Simulation summary

Formula & Case & Theory & Remark & Change in average atomic-site electrostatic potential from the bottom layer to the top layer [mV] \\
\hline
AbbA BccB stacking configuration of a parallel GaSe bilayer & ε$_{xx}$ = ε$_{yy}$ = -4%, atomic planes listed from the bottom, A/B/C for anions and a/b/c for cations & HSE06 on r2SCAN+rVV10 geometries & not checked against measurements & -14.0 \\
AbC AcB antiparallel stacking of bilayer CdI$_2$-type ZnCl$_2$ & bottom-up stacking notation, uppercase anions & HSE06 on r2SCAN+rVV10 geometries & not checked against measurements & -2.3 \\